Formula, System, Functional, Remark, Result
dissociation of Ru(cyclo[C(CH2CH2)CHCHCHCHCH])(CHD)* into Ru(CHD)* and cyclo[C(CH2CH2)CHCHCHCHCH]* on the Ru(10-15) surface, "chd: 1,3-cyclohexadiene", r2SCAN+rVV10//rev-vdW-DF2, this method puts whole depositions too far uphill; a bond is so stretched that an adsorbate may be little more than its pieces, reaction energy (each species adsorbed separately) -1.12 eV
otherwise clean Al0.25Ga0.75N(10-10) surface, "reaction H* + H* → H2(g) (recombinative desorption) at two bonded surface atoms (Ga-H and N-H), surface supercell of 1.29 nm²", rev-vdW-DF2//r2SCAN+rVV10, not checked against measurements; one random arrangement of the alloy, "reaction energy (to the separated products) 1.79 eV; reaction energy (to the adsorbed products, before desorption) 1.67 eV; desorption energy of the gaseous product 0.11 eV"
amorphous SiO2 with 4.1 OH per nm², "reaction [C2H3O2]* + Mo(PhEt)2 → [C2H3O2]Mo(PhEt)* + PhEt (Mo(PhEt)2 = bis(ethylbenzene)molybdenum) at a full inhibitor layer of acetic acid (bound by AcOH + OH* → C2H3O2* + H2O; 3.4 per nm²), 1.45 nm² cell", rev-vdW-DF2//r2SCAN+rVV10, not checked against measurements; one patch of a glass that a learned potential made; the slab has a lower form, reaction energy (from the separated reactants to the adsorbed products) 0.52 eV
Al(CH3CH(CH2)CH3)2F* → Al(CH3CH(CH2)CH3)F* + CH3CH(CH2)CH3* on the Al-terminated Al3Ti(110) surface, -, r2SCAN+rVV10//rev-vdW-DF2, this method puts whole depositions too far uphill, reaction energy (each species adsorbed separately) -0.01 eV
CH3C(CH3)NC(CH3)(O)O* → CH3C(CH3)NC(CH3)O* + O* on Cu(111), -, optB88-vdW//rev-vdW-DF2, not checked against measurements, reaction energy (each species adsorbed separately) -0.02 eV
elementary step Ir(CO)* → Ir* + CO* on the Si termination of IrSi(011) (cell with b < a < c), -, r2SCAN+rVV10//rev-vdW-DF2, this method puts whole depositions too far uphill, reaction energy (each species adsorbed separately) 1.12 eV
decomposition of surface-bound AlH(CH3)Cl to surface-bound AlHCl and CH3 on aluminum-terminated Al3Ta(110), -, rev-vdW-DF2, this method puts whole depositions too far uphill, reaction energy (each species adsorbed separately) 0.71 eV
the reaction CHNH2* → NH2* + CH* on Co(0001), -, optB88-vdW//rev-vdW-DF2, not checked against measurements, reaction energy (each species adsorbed separately) -0.57 eV
hydroxylated m-ZrO2(-111) with 4.5 × 10¹⁴ bridging OH/cm², "reaction [C4H10O3P]H* + MoO2Cl2 → [C4H10O3P]MoO2Cl* + HCl at a full inhibitor layer of butylphosphonic acid (bound by BuPO3H2 + OH* → PC4H10O3* + H2O; 4.5 per nm²), supercell area of 1.33 nm²", ωB97M-V//r2SCAN+rVV10, not checked against measurements; a chelated product may be lower; the reference layer relaxed to a lower form, reaction energy (from the separated reactants to the adsorbed products) -0.39 eV
clean Mo(110) surface, "reaction toluidine → C7H8N* + H* (by C-H scission; toluidine = p-toluidine), supercell area of 1.12 nm²", optB88-vdW//r2SCAN+rVV10, not checked against measurements, "reaction energy (from the separated reactants to the adsorbed products, with the surface annealed) -3.61 eV"
amorphous HfO2 with 6.7 OH/nm², "reaction [C2H5S]* + Hf(NMe2)4 → NMe2* + [C2H5S]Hf(NMe2)3 (Hf(NMe2)4 = tetrakis(dimethylamido)hafnium) at a full inhibitor layer of ethanethiol (bound by EtSH + OH* → C2H5S* + H2O; 3.3 per nm²), supercell area of 1.19 nm²", optB88-vdW//r2SCAN+rVV10, not checked against measurements; in the adsorbed product the ligand only bridges to the surface; one patch of a glass that a learned potential made, reaction energy (from the separated reactants to the adsorbed products) -0.83 eV
phosphosilicate glass with one P to eight Si (modelled as Si32P4O74), "reaction P=O + NH3 → P(NH2)-OH of one molecule with one P=O bond, at one 1.46 Å bond picked as typical, with the attacked P bonded to O at 1.46, O at 1.55, O at 1.57 and O at 1.58 Å, and the double bond's O to 1 P", r2SCAN on r2SCAN+rVV10 geometries, the same calculation in r2SCAN+rVV10 missed its lab check on reaction energies; the glass is a bond-switching model, "reaction energy (from the free gas and the empty glass, negative if favourable) 1.00 eV"